Simulation summary

Calculations on Mn at the Σ13 (320)[001] symmetric tilt grain boundary in fcc Cu (Cu-site substitution, d = 3.4 Å from the GB plane, GB area per solute 0.69 nm²) with DFT-r2SCAN (remark: this method missed its lab check) yield a segregation energy from a substitutional site in bulk Cu (negative if bound) of 0.07 eV.